Simulation summary

We ran r2SCAN on AlCoTh (Pnma, orthorhombic) (spin-unpolarized) and found that its mass density is 9.37 g/cm³, its cohesion energy is 5.14 eV atom⁻¹ and its electronic DOS g(EF) is 0.669 per eV per atom.